Simulation summary

At the r2SCAN level, InRhCa (100) [Pnma] shows a γ_surf of 1.00 J m-2.
At the r2SCAN level, orthorhombic TiLa2O5 (010) shows a γ_surf of 0.84 J m-2.
According to r2SCAN, δ-NbN (100) has a γ_surf of 1.22 J m-2.
At the r2SCAN level, the (110) surface of Zn2GeSiAs4 [I-4] shows a γ_surf of 0.74 J m-2.
At the r2SCAN level, Co4Fe2MnGe (114) [I4/mmm] shows a γ_surf of 2.38 J m-2.
According to r2SCAN+rVV10, SnCs2Se3 (11-1) [C2/m] has a γ_surf of 0.19 J m-2.
At the r2SCAN level, Sc3SiN (110) [Cmcm] shows a γ_surf of 1.49 J m-2.
At the r2SCAN level, GaPdBa (201) [Pnma] shows a γ_surf of 0.59 J m-2.
At the r2SCAN+rVV10 level, GaSiTe3 (10-12) [P-31m] shows a γ_surf of 0.22 J m-2.
According to r2SCAN+rVV10, HfAgRbSe3 (21-1) [P21/m] has a γ_surf of 0.42 J m-2.
At the r2SCAN+rVV10 level, ordered Mg0.5Cd0.5Se (122) [Pmn21] shows a γ_surf of 0.56 J m-2.
According to r2SCAN, PdGeF6 (10-11) [R-3] has a γ_surf of 0.69 J m-2.
According to r2SCAN, NbO5As (110) [Cc] has a γ_surf of 1.03 J m-2.
At the r2SCAN level, Rh2HoGe2 (103) [I4/mmm] shows a γ_surf of 1.32 J m-2.
According to r2SCAN, the (01-15) surface of Ra3ZnO4 [R-3c] (remark: perhaps lowered by a distortion) has a γ_surf of 0.66 J m-2.
According to r2SCAN+rVV10, the (10-10) surface of Sr5Si7 [P-62m] has a γ_surf of 0.92 J m-2.
According to r2SCAN, δ-TaN (210) [Fm-3m] (remark: perhaps lowered by a distortion) has a γ_surf of 1.50 J m-2.
At the r2SCAN level, CdGeP2 chalcopyrite (102) shows a γ_surf of 0.74 J m-2.
According to r2SCAN, Bi2TeO6 (130) [Cmce] has a γ_surf of 0.97 J m-2.
At the r2SCAN level, ordered In0.125Al0.875As (331) [F-43m] (remark: may be polar) shows a γ_surf of 1.02 J m-2.
According to r2SCAN+rVV10, MgSrBaP2 (021) [Cmc21] (remark: may be polar) has a γ_surf of 0.94 J m-2.
According to r2SCAN+rVV10, Na2N2F (10-11) [R-3m] has a γ_surf of 0.51 J m-2.
According to r2SCAN, the (110) surface of CoMnTe [F-43m] has a γ_surf of 1.09 J m-2.
According to r2SCAN, the (10-10) surface of Ba2Cd6Sn3 [P-62m] has a γ_surf of 0.56 J m-2.